DFT results

compound	case	theory	remark	result
an adlayer of AlF on Ru(0001)	1.02 nm² cell	rev-vdW-DF2	not checked against measurements; at best metastable in rev-vdW-DF2; lies above a mixture of thinner and denser layers in rev-vdW-DF2	mean energy of adsorption per adsorbed species at 12.8 nm⁻² (more negative = stronger binding, zero = unbound) -3.06 eV
chlorine-terminated Si(110) surface	reaction AsH3(g) + Cl* → AsH2* + HCl(g) (exchange with a surface group; the two bonds swap partners) at a surface Si atom, computational cell spanning 1.25 nm^2	r2SCAN+rVV10	not checked against measurements; includes a rearrangement after desorption; includes the strain of a crowded layer	overall barrier for reaction and desorption, taken as the largest uphill energy difference from any earlier to any later state 3.31 eV